Calculated properties

PtLa [Cmcm, No. 63], neutral vacancy on the lanthanum sublattice, 24-site supercell by OFR2 => density of states within about 0.4 eV of the Fermi level 0.675 states/eV per atom
Zr3Ta3Al2C4 [P3m1], neutral Zr vacancy (site 1 of 3), 36-atom cell by hybrid DFT (HSE06) => density of states within about 0.4 eV of the Fermi level 0.264 states/eV per atom
NiY2Mg [P4/mmm, No. 123], neutral magnesium self-interstitial, 32-site supercell by mBEEF => density of states within about 0.4 eV of the Fermi level 0.683 states/eV per atom
Hf4AuSnN2 [P-6m2], neutral Hf-on-Au antisite, 32-atom cell by rMS-RPBEl => density of states within about 0.4 eV of the Fermi level 0.432 states/eV per atom
IrCaP [P213, No. 198] by hybrid DFT (HSE06) => density of states within about 0.4 eV of the Fermi level 0.185 states/eV per atom
VLiF4 [Cmmm, No. 65] by optPBE-vdW => density of states within about 0.4 eV of the Fermi level 0.419 states/eV per atom, spin polarisation near the Fermi level 100 %, largest spin moment on one atom 1.863 μB
PdAgSn4 [P4/mmm], In substituting for Sn, 1 in 16 by DFT (r2SCAN) => density of states within about 0.4 eV of the Fermi level 0.411 states/eV per atom
Al3FeTi2 [P63/mmc, No. 194], substitutional manganese on the iron site, with 25% manganese by DFT (LDA) => density of states within about 0.4 eV of the Fermi level 1.035 states/eV per atom, largest spin moment on one atom 0.000 μB
Pd2La2SiGe3 [Amm2, No. 38] by SCAN+rVV10 => density of states within about 0.4 eV of the Fermi level 0.401 states/eV per atom
Sn2AgTeSe3 [R-3m, No. 166], neutral vacancy on the silver sublattice, 28-site supercell by SCAN+rVV10 => density of states within about 0.4 eV of the Fermi level 0.350 states/eV per atom
Pt3TaS4Se4 [P3m1, No. 156], substitutional bromine on the sulfur site (site 4 of 4), substituted fraction x = 1/12 by rVV10 => density of states within about 0.4 eV of the Fermi level 0.255 states/eV per atom
C15b Laves phase SnCu4Mg, substitutional lead on the tin site, substituted fraction x = 1/4 by DFT (LDA) => density of states within about 0.4 eV of the Fermi level 0.209 states/eV per atom